At the MACE-MPA-0 (machine-learned potential) level, BaCaOsO6 [#143] shows a formation energy from the elements of -2.00 eV per atom. At the PBEsol+DMFT level, HfIrCo4 [#216] shows a largest paramagnetic-state d-shell local moment at long times of 0.700 Bohr magnetons, a maximum instantaneous local moment of a d shell of 1.573 Bohr magnetons and a quasiparticle mass enhancement of 1.949. According to DFT-PBEsol, LaAuZn2Sn [I4mm] (on the lattice of SrAuZn2Sn) has a ρλ figure of merit for c-axis transport of 15.98 10⁻¹⁶ Ω m². According to EAM (force field), TiTaMo6 [Amm2] (remark: without LO-TO splitting) has a highest phonon wavenumber at q = 0 (without LO–TO splitting) of 296 1/cm.